Simulation summary

Task: estimate the r2SCAN result for CsK2Cu3P2 [R-3m].
Answer: magnetic moment 0.0 μB per atom

Q: What does r2SCAN give for Sr2NiH5 [Pmn21]?
A: The energy above competing phases is 15 meV/atom.

Q: What does r2SCAN give for RbK4NaO3 [P4/nmm]?
A: The volume is 20 Å³ per atom.

Q: What does r2SCAN give for Ta4W2C3N3 [R-3m]?
A: The formation energy is -0.7 eV per atom.

Task: estimate the r2SCAN result for NaAlC [P63/mmc].
Answer: density 2.27 g/cm³ and cohesive energy 3.97 eV/atom

Q: What does HSE06 give for Tl5Tm2Bi3Te10 [C2/m] (remark: 4f levels left out)?
A: The calculated band gap is 1.2 eV.

Task: estimate the r²SCAN+U+rVV10 result for Cr(OH)2F·H2O [P21].
Answer: density 2.78 g/cm³

Task: estimate the r2SCAN result for Be3P2 [I-42d] (no spin).
Answer: shear modulus 78 GPa and Young's modulus 182 GPa

Q: What does r2SCAN give for BaMnIrO6 [P312]?
A: The density is 6.15 g/cm³ and the cohesive energy is 5.06 eV/atom.

Task: estimate the r2SCAN result for Mn5Pt2Ga [I4/mmm].
Answer: density 10.54 g/cm³, energy above competing phases 3 meV/atom, cohesive energy 4.29 eV/atom and states at Fermi level 0.47 per eV per atom

Q: What does r2SCAN give for NaBaSb [P4/nmm]?
A: The magnetic moment is 0.0 μB per atom.

Task: estimate the r2SCAN result for Na5Co3O8 [C2/m] (remark: the magnetic order is undecided).
Answer: magnetic moment 0.1 μB per atom